Computed values

PBE+U run on H4MgO2BrCl (Cm, No. 8), constrained to the H4MnO2BrCl lattice finished: mean electron mass = 0.40 m_e